DFT results

compound & space group & system & functional & remark & result \\
\hline
V$_5$Pd & C2/m, #12 & (100) surface, 17.7 Å thin film & r2SCAN+D3(BJ) & doubtful: it includes the strain energy of another functional's geometry & surface energy 3.70 J/m² \\
ScSiTe3 & P-31m & sheet, 1 layer & PET-OMat-S+D3(BJ) (machine-learned potential) & - & cleaving energy 0.38 J/m² \\
Zr5Te4 & I4/m & B substituting for Te, 1 in 12 & r2SCAN & - & lattice parameter a 10.88 angstrom; unit-cell parameter c 3.839 angstrom; doped-site bond distance d$_{avg}$, averaged over the 6 nearest neighbours 2.564 angstrom; atomic volume change ΔΩ/Ω$_0$ -0.712 % \\
AgCu2Al2 & P4/mbm & neutral Al-on-Ag antisite, 40-atom cell, from the pure elements & vdW-DF2 & doubtful: it includes the strain energy of another functional's geometry & defect formation energy 0.21 eV \\
MgSb$_2$F$_8$ & C2/m, #12 & two-dimensional (2D) nanosheet, number of layers: 1 & HSE06+D3 & - & mean nearest-neighbour distance 1.993 angstrom; geometric thickness (center to center of the outermost atoms) 2.966 angstrom; lattice parameter a 6.843 angstrom; lattice parameter b 9.082 angstrom \\
In$_3$Au$_3$PdSn$_2$ & P3m1, #156 & - & r2SCAN & - & lattice parameter a 4.566 angstrom; unit-cell parameter c 11.63 angstrom \\
Sr$_2$LaF$_8$ & Immm, #71 & (001) surface, 12.1 Å thin film & r2SCAN & - & work function φ 6.64 eV \\
Au$_4$Cu & I4/mmm, #139 & (101) surface, 8.5 Å thin film & PBEsol & - & electronic density of states near the Fermi level (within about 0.2 eV) 0.317 states/eV per atom \\
ditantalum silicide & I4/mcm, #140 & Zn$_\text{Si}$, 1 out of 8 & HSE06 & doubtful: it includes the strain energy of another functional's geometry & ΔE$_{sub}$ 1.72 eV \\
RbMoTeO$_6$ & P312, #149 & (11$\bar{2}$0) surface, 8.0 Å thin film & PET-MAD-S 1.6 (machine-learned potential) & - & surface energy 0.17 J/m² \\
Au$_{14}$CuGe & Amm2, #38 & neutral V$_\text{Au}$ (site 4 of 7), pure-element reservoirs, 32-atom supercell & HSE06 & doubtful: it includes the strain energy of another functional's geometry & defect formation energy 0.40 eV \\
ZrTa$_2$ & Fd$\bar{3}$m, #227 & neutral Zr$_\text{Ta}$, supercell of 24 atoms, under zirconium-rich conditions & r2SCAN & - & defect formation energy 0.71 eV \\